V_As near the interface of Al₂O₃ with cation-terminated In₀.₅Ga₀.₅As(001), 4.9 Å inside In₀.₅Ga₀.₅As from interface 1, the cation-terminated top In₀.₅Ga₀.₅As (001) surface capped by Al₂O₃
functional: TASK
remark: one site in one model; includes a wider rearrangement of the stack; the same calculation in HSE06 missed its lab check
transition level above valence band of In0.5Ga0.5As (+1/-1): 0.57 eV